Calculated properties

Compound & Symmetry & Theory & Remark & Voigt–Reuss–Hill shear modulus [GPa] & Young's modulus (Voigt–Reuss–Hill average) [GPa] & Stiffness matrix element C11 [GPa] & Stiffness matrix element C12 [GPa] & Stiffness matrix element C13 [GPa] & Stiffness matrix element C33 [GPa] \\
\hline
SrMgTe2 & P4/mmm, No. 123 & MACE-MPA-0 (machine-learned potential) & - & 23.45 & 58.18 & 69.97 & 26.44 & 15.91 & 80.12 \\
SnCSi6 & P-42m, No. 111 & DFT (PBE) & doubtful & 45.63 & 117.1 & 143.9 & 70.84 & 61.13 & 139.0 \\